Simulation summary

Sr-Ni-Cu compound SrNiCu2 (#160) | LAK (remark: doubtful: it includes the strain energy of another functional's geometry) | formation enthalpy: 0.0 eV/atom
aluminum indium tungsten oxide (AlInWO6) (#149) | DFT (PBEsol) | static dielectric constant κ: 28
lead mercury sulfide (PbHgS2) (#12) | DFT-LDA (remark: doubtful: the cell is unstable against strain in DFT) | K0: 58 GPa
Zr3Se2S (R32) | DFT-LDA | formation enthalpy: -1.6 eV/atom